Calculated properties

aqueous oxidation of a corner SiF-Si linkage in an H-terminated 10-atom Si cluster that represents the (111) surface, by the ClO⁻ ion, 3 additional explicit water molecules, 1 M etchant, stepwise oxidation; PBE0-D3(BJ)/SMD//B3LYP-D4 (remark: this method missed its lab check; the vibrations don't confirm a saddle); activation free energy from the separated reactants to the first transition state (Si–O bond formation) at 25 °C 45.7 kJ/mol